Computed values

| Formula | Space group | experimental value | Functional | ΔE$_f$ [eV per atom] |
|---|---|---|---|---|
| Ca$_2$O$_8$Ti$_3$ | C2/m | - | PBE0 | -3.3 |
| ordered Cd$_{0.5}$Zn$_{0.5}$S | Pna2$_1$ | - | HSE06+D3 | -0.8 |
| Ga$_{10}$InN$_{11}$ | Imm2 | - | r²SCAN | -0.6 |
| Al$_4$Ga$_4$OsRu$_3$ | C2 | - | r²SCAN | -0.6 |
| Ba$_6$O$_{11}$PtTi$_2$ | Immm | - | r2SCAN+rVV10 | -3.0 |
| ReSi$_3$V$_4$ | I4/mcm | - | r²SCAN | -0.5 |
| Hg$_2$Lu | P6/mmm | - | r²SCAN | -0.4 |
| P-phase NaNbO$_3$ | - | formation enthalpy = -1315.9 kJ/mol (298 K) | r²SCAN | -2.7 |